According to r2SCAN ΔSCF on r2SCAN+rVV10 geometries, a surface In atom (bonded to 4 O, and to N of the adsorbate; 1.1 Å below the adsorbate-free surface's top heavy atom) beside intact adsorbed Zr(NMe2)4 on clean surface of InGaZnO4 in the amorphous phase (coverage = 0.86/nm2) (remark: its lab check passed, but had no case like this; one small patch, and a learned potential made the glass; partly dissociated, with a bond stretched by over 18%) has a XPS chemical shift of In 3d5/2 from the substrate component of -0.21 eV, an initial-state contribution to the In 3d5/2 core-level shift relative to the substrate peak of -0.14 eV and a final-state (screening) contribution to the In 3d5/2 binding energy shift from the substrate line of -0.07 eV.